Calculations on the manganese iron germanide MnFeGe2 (P4/mmm, No. 123) (P4/mmm-ordered, unlike-pair fraction 33%) with DFT (r2SCAN) yield a N(E) within ~0.4 eV of E_F of 0.773 states/eV per atom, a spin polarisation in the vicinity of the Fermi level of -33.21 % and a largest atomic spin magnetic moment of 2.690 μ_B.

Calculations on Mg2Pt9Ir intermetallic (P4/mmm, No. 123) with DFT (PBEsol) yield a N(E) within ~0.4 eV of E_F of 0.950 states/eV per atom, a spin polarisation in the vicinity of the Fermi level of -0.20 %, a Voigt–Reuss–Hill shear modulus of 95.89 GPa, a VRH Young's modulus of 253.7 GPa, an elastic tensor component C11 of 331.5 GPa and an elastic tensor component C12 of 194.8 GPa.

With DFT (PBEsol), we obtain for TiCo2Ge (P4/mmm) a N(E) within ~0.4 eV of E_F of 0.925 states/eV per atom and an energy relative to the Fm-3m ordering of 171.4 meV/atom.

Calculations on Ti3Rh6Fe2Ni intermetallic (C2/m, No. 12) with DFT (r2SCAN) yield a N(E) within ~0.4 eV of E_F of 0.584 states/eV per atom, a spin polarisation in the vicinity of the Fermi level of -44.55 % and a largest atomic spin magnetic moment of 3.358 μ_B.